First-principles data

Crystal; Symmetry; Theory; Result
Ni4TiZrHfP4; Pm; DFT-r2SCAN; "D_calc 7.280 g/cc; ⟨dNN⟩ 2.353 Å; a-axis length 6.109 Å; unit cell dimension b 3.635 Å; c-axis length 6.947 Å; β (conventional cell) 90.57 deg"
Al2TeSeS3; Cm; r2SCAN+D3(BJ); "D_calc 3.516 g/cc; ⟨dNN⟩ 2.383 Å; a-axis length 12.79 Å; unit cell dimension b 3.689 Å; c-axis length 8.833 Å; β (conventional cell) 126.0 deg"
Ga3SiCP2N; Pm; DFT-r2SCAN; "D_calc 4.496 g/cc; ⟨dNN⟩ 2.045 Å; a-axis length 5.773 Å; unit cell dimension b 3.415 Å; c-axis length 6.093 Å; β (conventional cell) 90.08 deg"
Pb8Se3S3; C2/m; DFT-PBEsol; "D_calc 8.590 g/cc; ⟨dNN⟩ 2.927 Å; a-axis length 27.30 Å; unit cell dimension b 4.012 Å; c-axis length 7.049 Å; β (conventional cell) 94.39 deg"
In3AuCo2Ni4; Pm; DFT-r2SCAN; "D_calc 9.537 g/cc; ⟨dNN⟩ 2.480 Å; a-axis length 5.169 Å; unit cell dimension b 4.081 Å; c-axis length 7.401 Å; β (conventional cell) 94.42 deg"
Bi2Sr2O2S3; C2/m; DFT-HSE06; "D_calc 5.814 g/cc; ⟨dNN⟩ 2.396 Å; a-axis length 13.15 Å; unit cell dimension b 3.975 Å; c-axis length 9.569 Å; β (conventional cell) 124.5 deg"
Al5PSb4; Imm2; DFT-PBEsol; "D_calc 3.973 g/cc; ⟨dNN⟩ 2.552 Å; a-axis length 4.262 Å; unit cell dimension b 21.33 Å; c-axis length 6.003 Å; mean Sb–neighbor distance (4 nearest neighbors) 2.658 Å"
AgLaSrTe3; P21/m; DFT-r2SCAN; "D_calc 5.839 g/cc; ⟨dNN⟩ 3.073 Å; a-axis length 9.404 Å; unit cell dimension b 4.426 Å; c-axis length 9.998 Å; β (conventional cell) 101.4 deg"
PbSnPd6Mg4; C2/m; DFT-r2SCAN; "D_calc 8.781 g/cc; ⟨dNN⟩ 2.731 Å; a-axis length 13.64 Å; unit cell dimension b 4.547 Å; c-axis length 7.921 Å; β (conventional cell) 125.2 deg"
Al6AsP5; Cm; DFT-PBEsol; "D_calc 2.599 g/cc; ⟨dNN⟩ 2.374 Å; a-axis length 6.742 Å; unit cell dimension b 11.68 Å; c-axis length 6.742 Å; β (conventional cell) 109.5 deg"
Sn8AuAg; C222; DFT-r2SCAN; "D_calc 8.146 g/cc; ⟨dNN⟩ 2.898 Å; a-axis length 6.583 Å; unit cell dimension b 11.97 Å; c-axis length 6.488 Å; mean Au–neighbor distance (8 nearest neighbors) 2.898 Å"
Mg2SeS; P4/mmm; DFT-PBEsol; "D_calc 3.524 g/cc; ⟨dNN⟩ 2.658 Å; mean Se–neighbor distance (6 nearest neighbors) 2.659 Å; mean S–neighbor distance (6 nearest neighbors) 2.659 Å"
SnMg4TeSe4; Cm; DFT-HSE06; "D_calc 3.736 g/cc; ⟨dNN⟩ 2.610 Å; a-axis length 21.89 Å; unit cell dimension b 4.328 Å; c-axis length 6.301 Å; β (conventional cell) 100.9 deg"
Al2GaInS6; R3; DFT-r2SCAN; "D_calc 3.849 g/cc; ⟨dNN⟩ 2.405 Å; a-axis length 6.203 Å; c-axis length 16.74 Å; mean In–neighbor distance (6 nearest neighbors) 2.612 Å; mean Ga–neighbor distance (6 nearest neighbors) 2.465 Å"
Pb4Sr4Si3Ge; Pm; DFT-r2SCAN; "D_calc 6.373 g/cc; ⟨dNN⟩ 3.047 Å; a-axis length 7.640 Å; unit cell dimension b 4.609 Å; c-axis length 9.888 Å; β (conventional cell) 90.19 deg"
Ga2Cd4AuAgO8; C2; DFT-r2SCAN; "D_calc 7.035 g/cc; ⟨dNN⟩ 1.996 Å; a-axis length 6.857 Å; unit cell dimension b 10.22 Å; c-axis length 6.884 Å; β (conventional cell) 90.07 deg"